Relaxed structures from a DFT study of the gas-phase ligand exchange MoCp2Cl2 + Al(CH3)3 → Mo(CH3)Cp2Cl + Al(CH3)2Cl

They can include metastable forms and fragments. Learned potentials proposed many of the starting structures.

A free molecule (11 C, 1 Cl, 13 H and 1 Mo atoms, singlet), relaxed in ωB97X-D3(BJ):
26
pbc="F F F"
Mo 0.234 -0.117 0.068
C 0.567 1.786 1.145
H 0.637 1.589 2.224
H -0.228 2.53 0.965
H 1.539 2.213 0.864
C -0.269 -1.058 2.089
H 0.469 -0.991 2.884
C -0.306 -2.07 1.073
H 0.34 -2.943 1.009
C -1.375 -1.721 0.206
H -1.697 -2.299 -0.656
C -1.98 -0.508 0.672
H -2.812 0.019 0.209
C -1.314 -0.13 1.856
H -1.523 0.76 2.444
C -0.404 -0.39 -2.045
H -1.237 -1.024 -2.335
C 0.971 -0.791 -1.975
H 1.381 -1.781 -2.159
C 1.715 0.386 -1.686
H 2.786 0.424 -1.505
C 0.83 1.477 -1.557
H 1.113 2.498 -1.314
C -0.499 1.01 -1.752
H -1.399 1.622 -1.758
Cl 2.461 -0.491 1.032

The products' complex (1 Al, 13 C, 2 Cl, 19 H and 1 Mo atoms, singlet), relaxed in ωB97X-D3(BJ):
36
pbc="F F F"
Mo 0.246 0.934 0.583
C 2.563 0.564 0.748
H 3.301 1.104 0.162
C 2.014 0.987 1.988
H 2.3 1.878 2.544
C 1.089 -0.033 2.399
H 0.544 -0.055 3.34
C 1.032 -1.045 1.392
H 0.421 -1.945 1.401
C 1.958 -0.658 0.383
H 2.126 -1.19 -0.551
C -0.955 1.944 2.275
H -0.525 2.098 3.263
C -0.834 2.838 1.183
H -0.325 3.8 1.185
C -1.516 2.231 0.081
H -1.611 2.641 -0.921
C -2.095 0.998 0.527
H -2.646 0.281 -0.078
C -1.737 0.815 1.867
H -1.962 -0.071 2.459
Cl -2.1 -2.414 0.289
Cl -0.218 -0.069 -1.655
Al -0.968 -2.28 -1.575
C 0.663 -3.368 -1.486
H 1.422 -3.038 -2.217
H 1.139 -3.395 -0.492
H 0.414 -4.414 -1.74
C -2.131 -2.343 -3.144
H -2.951 -1.608 -3.075
H -1.577 -2.132 -4.075
H -2.595 -3.338 -3.257
C 1.253 2.377 -0.76
H 0.505 2.965 -1.309
H 1.856 1.861 -1.523
H 1.9 3.081 -0.213

The reactants' complex (1 Al, 13 C, 2 Cl, 19 H and 1 Mo atoms, singlet), relaxed in ωB97X-D3(BJ):
36
pbc="F F F"
Mo -0.573 1.388 0.468
C -2.924 1.074 0.419
H -3.527 1.202 1.314
C -2.517 2.113 -0.456
H -2.837 3.152 -0.408
C -1.681 1.505 -1.457
H -1.278 1.999 -2.337
C -1.516 0.121 -1.146
H -0.961 -0.623 -1.711
C -2.305 -0.127 0.018
H -2.366 -1.078 0.542
C 1.259 1.906 -0.916
H 1.424 1.403 -1.867
C 0.46 3.077 -0.687
H -0.054 3.656 -1.451
C 0.463 3.375 0.696
H -0.042 4.2 1.193
C 1.265 2.366 1.328
H 1.437 2.267 2.397
C 1.78 1.5 0.321
H 2.381 0.61 0.491
Cl -1.332 1.903 2.721
Cl 0.161 -0.659 1.64
Al 0.867 -2.413 0.179
C 1.807 -1.576 -1.359
H 2.699 -0.985 -1.084
H 1.187 -0.955 -2.028
H 2.184 -2.408 -1.983
C -0.838 -3.313 -0.274
H -1.462 -2.82 -1.04
H -0.611 -4.321 -0.669
H -1.471 -3.47 0.618
C 2.045 -3.364 1.439
H 2.895 -2.742 1.771
H 2.474 -4.271 0.975
H 1.509 -3.692 2.346

An intermediate (1 Al, 13 C, 2 Cl, 19 H and 1 Mo atoms, singlet), relaxed in ωB97X-D3(BJ):
36
pbc="F F F"
Mo -1.774 -1.59 0.328
C -0.757 -2.341 -1.634
H -0.275 -3.318 -1.659
C -2.127 -2.091 -1.912
H -2.865 -2.845 -2.185
C -2.39 -0.714 -1.68
H -3.34 -0.204 -1.831
C -1.155 -0.112 -1.282
H -0.959 0.942 -1.063
C -0.151 -1.128 -1.22
H 0.892 -0.961 -0.955
C -2.404 -1.472 2.487
H -2.867 -2.339 2.955
C -1.005 -1.181 2.474
H -0.211 -1.789 2.906
C -0.824 0.01 1.739
H 0.121 0.498 1.496
C -2.108 0.47 1.318
H -2.265 1.384 0.748
C -3.096 -0.443 1.771
H -4.174 -0.354 1.64
Cl -2.213 -3.829 0.67
Cl 0.128 2.722 0.059
Al 2.205 1.822 -0.322
C 2.469 0.342 1.018
H 1.944 -0.621 0.882
H 3.548 0.1 0.971
H 2.285 0.672 2.058
C 2.158 1.158 -2.207
H 1.147 1.004 -2.625
H 2.714 0.211 -2.342
H 2.646 1.899 -2.866
C 3.476 3.295 0.014
H 3.426 3.657 1.056
H 4.521 2.984 -0.169
H 3.279 4.163 -0.639
